Simulation summary

[r2SCAN+rVV10] AlN(0001) with 75% of the surface Al atoms terminated by NH2 and 25% by NH3, after replacement of 9.0 NH2/nm² with Br, 1.00 nm² surface cell (remark: a rebuilt layer, which a real surface needn't reach; the polar slab has an unscreened field): Bader charge before modification (mean), lifted surface Al bonded to 3 added Br = 2.50 e, average Bader charge after modification on lifted surface Al bonded to 3 added Br = 2.41 e
[r2SCAN+rVV10] pristine rutile SnO2(110) after adsorption of 3.1 HF/nm², 1.29 nm² surface cell (remark: sensitive to the slab's thickness): mean QTAIM (Bader) atomic charge in the starting surface, surface O subsequently bonded to 1 added H = -1.22 e, final-state mean Bader charge of surface oxygen bonded to 1 added H = -1.26 e, mean interatomic distance, prior to modification, along the O–Sn back bonds that stay intact, for surface O binding 1 added H = 1.978 Å, post-modification average O–Sn back-bond distance (unbroken bonds) at surface O sites with 1 added H = 2.104 Å
[r2SCAN+rVV10] initially bare Pd(100), after adsorbing 9.9 Cl per nm², 1.21 nm² cell (remark: its electronic state is in doubt; r2SCAN+rVV10's magnetism here may be an artefact): mean QTAIM (Bader) atomic charge in the starting surface, surface Pd subsequently bonded to 2 added Cl = -0.03 e, final-state mean Bader charge of surface palladium bonded to 2 added Cl = 0.27 e, mean d(Pd–Pd) of intact back bonds, pre-modification, surface Pd receiving 2 added Cl = 2.745 Å, mean Pd–Pd back-bond length after modification, intact back bonds of surface Pd bonded to 2 added Cl = 2.759 Å
[r2SCAN+rVV10] amorphous Si2N2O with 1.7 NH2, 3.4 OH and 3.4 NH per nm², after adsorbing 6.8 HCl per nm², 1.18 nm² cell (remark: a rebuilt layer, which a real surface needn't reach; one patch of a glass that a learned potential made; the starting surface has a lower form): mean QTAIM (Bader) atomic charge in the starting surface, surface Si subsequently bonded to 1 added Cl = 3.27 e, final-state mean Bader charge of surface silicon bonded to 1 added Cl = 3.23 e, mean length of the intact back bonds to N, O before the modification (surface Si bonded to 1 Cl of the added atoms) = 1.685 Å, mean length of the intact back bonds to N, O after the modification (surface Si bonded to 1 Cl of the added atoms) = 1.678 Å
[r2SCAN+rVV10] I-covered Si(100) at 13.5 I atoms/nm², starting from the clean p(2×2) buckled-dimer surface, 1.18 nm² surface cell (remark: a rebuilt layer, which a real surface needn't reach): Bader charge before modification (mean), lifted surface Si bonded to 3 added I = -0.35 e, average Bader charge after modification on lifted surface Si bonded to 3 added I = 1.31 e
[r2SCAN+rVV10] diamond(100)-2×1 with two H per dimer (one per atom) and an adsorbed HCl coverage of 1.0 nm⁻², 1.01 nm² surface cell (remark: a rebuilt layer, which a real surface needn't reach): mean QTAIM (Bader) atomic charge in the starting surface, surface C subsequently bonded to 1 added Cl = 0.01 e, final-state mean Bader charge of surface carbon bonded to 1 added Cl = 0.10 e, mean d(C–C) of intact back bonds, pre-modification, surface C receiving 1 added Cl = 1.566 Å, mean C–C back-bond length after modification, intact back bonds of surface C bonded to 1 added Cl = 1.575 Å
[r2SCAN+rVV10] GaN(10-10) with one NH2 on each top Ga and one H on each top N, after adsorption of 2.0 HF per nm², 0.99 nm² surface cell: mean QTAIM (Bader) atomic charge in the starting surface, surface N subsequently bonded to 1 added H = -1.31 e, final-state mean Bader charge of surface nitrogen bonded to 1 added H = -1.12 e
[r2SCAN+rVV10] a rearranged form of amorphous SiO2 with free OH, after adsorbing 2.8 HCl per nm², 1.45 nm² cell (remark: a rebuilt layer, which a real surface needn't reach; one patch of a glass that a learned potential made): mean QTAIM (Bader) atomic charge in the starting surface, surface O subsequently bonded to 1 added H = -1.67 e, final-state mean Bader charge of surface oxygen bonded to 1 added H = -1.49 e, post-modification average O–Si back-bond distance (unbroken bonds) at surface O sites with 1 added H = 1.606 Å